First-principles data

[ωB97M-V//ωB97X-D3(BJ)] SiF3CH3 + Al(CH3)3 → SiF2(CH3)2 + Al(CH3)2F (gas-phase ligand exchange) (remark: not checked against measurements): reaction enthalpy at 298 K = -49.6 kJ/mol, Gibbs energy of reaction at 100 °C and 1 bar = -53.4 kJ/mol, Gibbs energy of reaction at 200 °C and 1 bar = -54.8 kJ/mol, Gibbs energy of reaction at 300 °C and 1 bar = -56.2 kJ/mol, Gibbs energy of reaction at 400 °C and 1 bar = -57.6 kJ/mol
[ωB97M-V/SMD//B3LYP-D4] Si-N cleavage reaction in the SiN_x wet etch by aqueous H3PO4 (model cluster SiF3-NHSiH3), 6 extra explicit H2O, [etchant] = 1 M, associative pathway (remark: this method missed its lab check): electronic energy of the reactant complex relative to the separated reactants = -27.8 kJ/mol, electronic energy of the first transition state relative to the separated reactants (Si-O forms) = -27.3 kJ/mol, electronic energy of the first intermediate relative to the separated reactants (adduct) = -67.7 kJ/mol, electronic energy of the second transition state relative to the separated reactants (H transfer) = -45.1 kJ/mol, electronic energy of the second intermediate relative to the separated reactants (adduct) = -77.0 kJ/mol, electronic energy of the third transition state relative to the separated reactants (Si-O forms) = -62.1 kJ/mol
[B3LYP-D4/C-PCM with no outer waters] [Co(C2H3O2)(OH)(H2O)4]⁺ dissolved in water, octahedral, singlet, ligand bound by 1 carboxyl O; ligand, in any protonation state: acetate: bond length from Co to the ligand's carboxyl O = 1.889 Å, bond length from Co to hydroxide = 1.837 Å, shortest bond length from Co to water = 1.911 Å, longest bond length from Co to water = 1.996 Å
[r²SCAN ΔSCF] amorphous In-Zn-O with In:Zn = 5:1, Zn atom (neighbours O at 1.99, 2.00 and 2.06 Å; H at 1.62 Å; nearest metal In at 3.13 Å; 1.62 Å from the defect) at an O vacancy holding one H (charge +1; as H on metal; the missing O was bonded to 2 In and 1 Zn; nearest metals Zn at 1.9 Å, In at 2.2 Å, In at 2.6 Å, Zn at 2.7 Å and In at 3.3 Å) (remark: not checked against measurements; a learned potential made the glass; includes a lasting rearrangement of the glass; without the cell's charged background, about 0.2 eV higher per unit of positive charge): core-level Zn 2p binding-energy shift (relative to its element's mean in the defect-free film) = 0.36 eV
[HSE06//r²SCAN+rVV10] initially clean Si(111)-(2×2) adatom–rest-atom surface after adsorption of 5.2 I atoms per nm², reaction HI(g) → I(surface) + 1/2 H2(g), surface unit cell of 1.53 nm² (remark: r2SCAN+rVV10 missed its lab check on metals; a rebuilt layer, which a real surface needn't reach): mean reaction energy (from zero up to this coverage) = -1.68 eV
[CCSD(T)//ωB97X-D3(BJ)] the gas-phase dissociative electron attachment e⁻ + Se(NH2)(NEt2) → Se(NEt2) + NH2⁻ (remark: not checked against measurements): thermochemical threshold energy at 0 K = 1.48 eV
[LAK on r²SCAN geometries] amorphous In-Zn-O with In:Zn = 1:2, In atom (neighbours O at 2.02, 2.06, 2.11, 2.25 and 2.27 Å; nearest metal Zn at 3.14 Å; 2.31 Å from the defect) at an O vacancy (charge +2; the missing O was bonded to 2 In and 2 Zn; nearest metals Zn at 1.7 Å, In at 2.2 Å, In at 2.3 Å, Zn at 2.9 Å and Zn at 3.2 Å) (remark: such values missed their lab check, which had only other elements; a learned potential made the glass): quadrupole coupling C_Q of ¹¹⁵In = 183 MHz, field-gradient asymmetry η = 0.31
[HSE06-D3(BJ) on r²SCAN+rVV10 geometries] PtSe2-supported SnSSe layer (Se-Sn-S bottom to top) in the registry halfway between AbC AcB and AbC BaC, site letters run upward, cations lowercase and anions uppercase, layers constrained to equal in-plane lattice constants (remark: not checked against measurements): electrostatic potential step (vacuum above minus below) = -235.4 mV
[r²SCAN] substitutional In on an Hf site near the amorphous HfO2/amorphous In3GaZn2O8 interface, 2.1 Å from interface 2 in a-HfO2, coordinated by 7 O (remark: one site in one model; a metastable level in HSE06; the glass itself may hold the carrier; involves a charge at which the stack's own anions bond to each other; the same calculation in HSE06 missed its lab check): transition level above valence band of amorphous In3GaZn2O8 (+1/0) = 0.51 eV
[binary-encounter-Bethe (BEB) theory on G0W0 levels//ωB97X-D3(BJ)] gaseous SiPhCl2, name: dichloro(phenyl)silicon (remark: not checked against measurements): total electron-impact ionization cross section at 70 eV = 23.7 Å², total electron-impact ionization cross section at 100 eV = 22.7 Å², total electron-impact ionization cross section at 200 eV = 17.6 Å², total electron-impact ionization cross section at 500 eV = 10.1 Å², total electron-impact ionization cross section at 1000 eV = 6.06 Å²
[r²SCAN+rVV10 with HSE06 band edges] alpha-As2Te3 (C2/m), interstitial C, in the growth that favours it most, with chemical potentials relative to the elements of 0 eV for C (remark: a lower state may be missing; not checked against measurements): formation energy with Fermi level at valence band top (charge -1) = 3.96 eV, formation energy with Fermi level at valence band top (charge -2) = 4.32 eV
[r²SCAN+rVV10//rev-vdW-DF2] reaction Mo(CH2CHCH2)Cp(CO)2* → Mo(CH2CHCH2)Cp(CO)* + CO* on Mo(321) precovered with 1.8 (Cp) per nm², 1.67 nm² surface supercell (remark: the same calculation in rev-vdW-DF2 missed its lab check on clean surfaces' barriers; the clean surface was searched harder than the layer): energy of the transition state less that on the clean surface, both relative to the gas = 0.46 eV
[CCSD(T)//ωB97X-D3(BJ)] the gas-phase protolysis SiHCl2OH + H2O → SiCl2(OH)2 + H2: reaction enthalpy at 298 K = -99.1 kJ/mol
[HSE06] Ga vacancy near the interface between Al2O3 and As-terminated In0.5Ga0.5As(001), d = 8.3 Å from interface 1 on the In0.5Ga0.5As side, upper In0.5Ga0.5As (001) face with As termination contacting Al2O3, 4×As coordination (remark: one site in one model; shallow levels aren't counted; the defect moves or rebonds away from this site): stable charge across the gap of In0.5Ga0.5As = 1 e
[HSE06 ΔSCF on r²SCAN+rVV10 geometries] OH-terminated α-cristobalite SiO2(101) bearing 4.9 single Si–OH groups per square nanometer, C atom (in a molecule with no bond to the surface; bonded to 3 H and C; one of 3 alike) of intact adsorbed dicobalt hexacarbonyl tert-butylacetylene, surface coverage 0.61 nm⁻² (remark: not checked against measurements): core-level C 1s binding-energy shift (relative to C bonded to 3 H and C in gaseous CCTBA) = -0.62 eV
[HSE06] HfZrO4 (P21), Ag on Zr's site, an ordered alloy: distance from the Ag atom to its nearest neighbour, O (charge +1) = 1.98 Å, displacement of the Ag atom from the lattice site (charge +1) = 0.26 Å, distance from the Ag atom to its nearest neighbour, O (charge -1) = 1.99 Å, displacement of the Ag atom from the lattice site (charge -1) = 0.24 Å, distance from the Ag atom to its nearest neighbour, O (charge -2) = 2.08 Å, displacement of the Ag atom from the lattice site (charge -2) = 0.21 Å
[r²SCAN] hexagonal Sc (scandium) (P63/mmc), mode I cleavage on (11-20), bulk interplanar distance at the cut d = 1.67 Å (remark: not checked against measurements; a lower, probably false magnetic state was set aside): relaxed work of separation (both faces together, in the 1×1 cell) = 2.70 J/m², rigid work of separation (both faces together, unrelaxed) = 2.79 J/m², peak traction (in rigid separation) = 12.2 GPa, opening at the peak traction = 0.9 Å, rigid work of separation per broken bond = 0.43 eV
[r²SCAN+rVV10] (111) face of TiN with NH filling all positions of the missing next nitrogen layer, surface N atom (bonded to H and 3 Ti, and to Al of the adsorbate; 0.2 Å above the adsorbate-free surface's top heavy atom) beside the adsorbed product of the step N-H* + AlMe3 → N-AlMe2* + CH4, surface coverage 1.08 nm⁻² (remark: an idealized termination; the product may have lower forms): bond length N-H = 1.02 Å, shortest bond length N-Ti = 2.10 Å, longest bond length N-Ti = 2.30 Å, bond length N-Al (to the adsorbate) = 2.03 Å
[PBEsol ΔSCF on r²SCAN+rVV10 geometries] clean α-Al2O3(0001), surface O atom (bonded to H and 3 Al; 0.1 Å below the adsorbate-free surface's top heavy atom) beside the adsorbed product of the step NH3 → NH2* + H* (NH3 dissociates at a bond to H), surface coverage 0.73 nm⁻² (remark: the product may have lower forms): core-level O 1s binding energy (from the vacuum level of the adsorbate-free surface, calibrated to one measured line) = 537.75 eV, core-level O 1s binding-energy shift (relative to the substrate's own line) = 2.29 eV
[spin-polarized r²SCAN+rVV10 on geometries relaxed without spin] shorted Hf0.5Zr0.5O2 FeCAP (Pca21 phase, (001) orientation) with RuAl(110) on both sides, 8 ML (cation planes), ordered, CsCl-type RuAl strained in-plane to the film, sharp interfaces, single domain, cubic-fluorite reference for P, 1/2 extra O per terminal cation at the top interface, P away from the top interface (remark: not checked against measurements; includes any change in the interface's reconstruction): energy change from the stoichiometric interface (relative to O2 at 0 K, uncorrected) = -3.66 eV per O added
[r²SCAN+rVV10] rutile (TiO2)_16 cell with Zn occupying 1 of the Ti sites and 1 of the interstitial sites, stress-free Cm structure, most stable atomic arrangement found, ideal rutile cell setting (a ≤ b) (remark: not checked against measurements; the rutile cell can't hold a distortion that may lower it): lattice constant a = 4.600 Å, lattice constant b = 4.693 Å, lattice constant c = 2.950 Å, volume per formula unit = 31.85 Å³, largest deviation of a cell angle from 90° = 0.5 degrees
[PBEsol] fcc nickel, substitutional Sb impurity (SbNi) (remark: the same calculation in RPBE missed its lab check): isotropic principal value of the elastic dipole (positive if it expands the crystal) = 11.9 eV
[PBEsol on HSE06 geometries] zircon-type hafnium orthosilicate, substitutional Bi on the Hf site (BiHf), charge 0, spin 1/2, about D2d symmetry, nucleus: Hf with 8 O at 2.10 to 2.29 Å, 3.65 Å from the atom with the most spin, mean of 4 alike: net spin on the atom (in its Voronoi cell) = -0.001 electrons
[ωB97X-D3(BJ)] reactant complex of the gas-phase protolysis Pt(CH3)2(cod) + CH3CH(CH3)OH → Pt(CH3CH(CH3)O)(CH3)(cod) + CH4, singlet; cod: 1,5-cyclooctadiene: Pt-C distance (bond that the reaction breaks) = 2.06 Å, Pt-C Mayer bond order (bond that the reaction breaks) = 0.99, H-O distance (bond that the reaction breaks) = 0.97 Å, H-O Mayer bond order (bond that the reaction breaks) = 0.87, Pt-O distance (bond that the reaction forms) = 3.40 Å, Pt-O Mayer bond order (bond that the reaction forms) = 0.07